indium zinc oxide (amorphous, 1 In per 3 Zn), Zn atom (bonded to 4 O; 3.64 Å from the defect) at an O vacancy holding one H (charge -1; as H on metal; the missing O was bonded to 4 Zn; nearest metals Zn at 1.3 Å, Zn at 1.7 Å, Zn at 1.7 Å, Zn at 2.8 Å and In at 3.3 Å); r²SCAN (remark: such values missed their lab check; a learned potential made the glass; it may ionize in a larger cell; metals trap two of the electrons, and in HSE06 such forms are almost never as stable as charge +1; includes a lasting rearrangement of the glass); C_Q(⁶⁷Zn): 28.0 MHz; asymmetry ηQ of the quadrupole coupling tensor: 0.73